[revTPSS] Cs2I6Sn double perovskite: E_f = -1.09 eV atom⁻¹
[rev-vdW-DF2] BiSbSnTe4 (R3m, No. 160): E_f = -0.21 eV atom⁻¹
[DFT-PBEsol] ZrTaIr2Si2 (zirconium tantalum iridium silicide) (Pmn2_1, No. 31): E_f = -1.01 eV atom⁻¹
[DFT (r2SCAN)] Hg4TiGeSe8 (C2): E_f = -0.43 eV atom⁻¹
[PET-OMat-S+D3(BJ) (machine-learned potential)] Cd4HgSe3Te2 (Cm, No. 8): E_f = -0.39 eV atom⁻¹
[LAK] Nb-Hg-Sn compound Nb6HgSn (Pm-3, No. 200) (remark: doubtful: it includes the strain energy of another functional's geometry): E_f = 0.08 eV atom⁻¹
[MACE-MPA-0 (machine-learned potential)] GeMoSi5W2 (Cm, No. 8): E_f = -0.34 eV atom⁻¹
[DFT (r2SCAN)] Cd2SSe (P4/nmm, No. 129): E_f = -0.69 eV atom⁻¹
[DFT-PBEsol] C2N3Zr5 (R-3m, No. 166): E_f = -1.59 eV atom⁻¹
[DFT (LDA)] CdMnSSe (R3m, No. 160) (remark: not the ground state; doubtful: it includes the strain energy of another functional's geometry): E_f = -0.45 eV atom⁻¹
[DFT-PBE] ScIn3Ga4N8 (P1) (remark: doubtful: it includes the strain energy of another functional's geometry): E_f = -0.36 eV atom⁻¹
[r2SCAN+rVV10] SnGeN2 (Ima2) (remark: doubtful: it includes the strain energy of another functional's geometry): E_f = -0.07 eV atom⁻¹
[DFT (r2SCAN)] TiSnPtSe6 (titanium tin platinum selenide) (Cm, No. 8) (remark: doubtful: it includes the strain energy of another functional's geometry): E_f = -0.67 eV atom⁻¹
[SevenNet-l3i5 (machine-learned potential)] Co2Ge3Ni2SiV4 (Fmm2, No. 42): E_f = -0.32 eV atom⁻¹
[PET-MAD-S 1.6 (machine-learned potential)] Cu4BiAsP2S4 (Pm): E_f = -0.24 eV atom⁻¹
[DFT-PBE] SbAsO5 (C2/c): E_f = -1.19 eV atom⁻¹
[MACE-MPA-0 (machine-learned potential)] R-Nb2O5: E_f = -2.74 eV atom⁻¹; vs experimental value: Nb2O5 (phase not stated): formation enthalpy -1940 kJ/mol, or -2.87 eV/atom (298 K)
[DFT-PBE] 2H-CuInO2: E_f = -1.11 eV atom⁻¹
[DFT-PBEsol] MoS3SeW (Cm, No. 8), 2D sheet, 1L (remark: doubtful: it includes the strain energy of another functional's geometry): E_f = -0.87 eV atom⁻¹
[MACE-MPA-0 (machine-learned potential)] SSbScTe2 (R3m, No. 160), 2D sheet, 1L (remark: doubtful: it includes the strain energy of another functional's geometry): E_f = -0.76 eV atom⁻¹
[PET-OMAD-S (machine-learned potential)] C4NNb4 (Cm, No. 8): E_f = -0.31 eV atom⁻¹
[PET-OMat-S (machine-learned potential)] Fe-Co-Pt-Ni compound Fe5CoPt2Ni2 (Pmm2, No. 25): E_f = -0.09 eV atom⁻¹
[DFT-PBE] FeNiTe2 (P-3m1) (remark: doubtful: it includes the strain energy of another functional's geometry): E_f = 0.20 eV atom⁻¹
[DFT-PBEsol] C2GeSi5 (I-42m, No. 121): E_f = 0.27 eV atom⁻¹
[WC] VBr3 (vanadium bromide), 2D sheet (remark: doubtful: it includes the strain energy of another functional's geometry): E_f = -1.05 eV atom⁻¹
[DFT (LDA)] Ga2TeSe (Cm), sheet, 1 layer (remark: doubtful: it includes the strain energy of another functional's geometry): E_f = -0.37 eV atom⁻¹
[PBEsol+D3] Cd3ZnTe4 (cadmium zinc telluride) (P-43m, No. 215): E_f = -0.34 eV atom⁻¹
[PET-OMat-S (machine-learned potential)] SeS3 (Im-3m): E_f = 0.49 eV atom⁻¹
[rSCAN] Zr-Al compound Zr3Al (P6_3/mmc, No. 194) (remark: doubtful: it includes the strain energy of another functional's geometry): E_f = -0.32 eV atom⁻¹
[optB88-vdW] SrCu2Sb2 (P4/nmm) (remark: doubtful: it includes the strain energy of another functional's geometry): E_f = -0.41 eV atom⁻¹
[PW91] GeSi (Pm, No. 6) (remark: doubtful: it includes the strain energy of another functional's geometry): E_f = 0.02 eV atom⁻¹
[PBE+D3(BJ)] AsP4Sb3 (P1, No. 1): E_f = 0.09 eV atom⁻¹